Calculated properties

Within HSE06 on r2SCAN geometries, an O atom (bonded to 2 In, 1 Ga and 1 Zn; 3.24 Å from the defect) at interstitial H (charge -1; as a hydroxyl; nearest metals Zn at 2.4 Å, Zn at 2.5 Å, In at 2.6 Å, Zn at 3.0 Å and Ga at 3.4 Å) in amorphous InGaZnO4 (remark: such values missed their lab check; a learned potential made the glass; metals trap two of the electrons, and in HSE06 such forms are almost never as stable as charge +1; the sign means little, as η is near 1) is found to have a C_Q(¹⁷O) of 2.57 MHz. An O atom (bonded to 4 Zn; 2.74 Å from the defect) at an O vacancy holding one H (charge +1; as H on metal; the missing O was bonded to 2 In and 1 Zn; nearest metals Zn at 1.8 Å, In at 2.1 Å, Zn at 2.7 Å, In at 2.7 Å and Zn at 2.9 Å) in In-Zn-O in the amorphous phase (In:Zn at. ratio 1:3) was studied in r2SCAN (remark: such values missed their lab check; a learned potential made the glass; includes a lasting rearrangement of the glass), where its C_Q(¹⁷O) equals 2.71 MHz and its electric-field-gradient (EFG) asymmetry η equals 0.57.